TiV$_3$C$_2$As$_2$ (No. 156)
functional: DFT-PBEsol
temperature coefficient of the phonon-limited resistivity at room temperature: 0.44 % per K